First-principles data

OFR2 run on cubic GaCu₂Mn (space group Fm3̄m, No. 225) finished: formation energy from the elements = -0.06 eV atom⁻¹
DFT (LDA) run on rhombohedral Al₇N₂P₅ (space group R3m, No. 160) (remark: doubtful: it includes the strain energy of another functional's geometry) finished: formation energy from the elements = -0.69 eV atom⁻¹
DFT-PBEsol run on orthorhombic Ga₃AgSc₂ (space group Pmm2, No. 25) finished: formation energy from the elements = -0.57 eV atom⁻¹
DFT-PBEsol run on tetragonal Ga₂ZnSe₄ (space group P4̄2m, No. 111) finished: formation energy from the elements = -0.61 eV atom⁻¹